At the PBEsol+DMFT level, Ti3Fe2Zn (space group P4/mmm) shows a calculated E$_g$ of 0.0 eV.
According to PET-OMAD-S (machine-learned potential), neutral antisite In on the Ga sublattice (In$_{Ga}$) (site 1 of 5) in ordered In$_{0.125}$Ga$_{0.875}$P$_{0.25}$As$_{0.75}$ (space group No. 35) (32-atom cell, from the pure elements) has an E$_f$ of 0.3 eV.
According to MS1, a neutral W interstitial in CuInW2O8 (space group P2) (24-atom cell) has a M$_{tot}$ per cell of 2.001 μ_B and a largest atomic spin magnetic moment of 1.276 μ_B.
According to DFT-HSE06, CsO$_3$(010) surface (space group No. 14) (9.0 Å film) (remark: doubtful: the cell's symmetry or starting geometry may have kept it from a lower structure) has a calculated E$_g$ of 0.0 eV.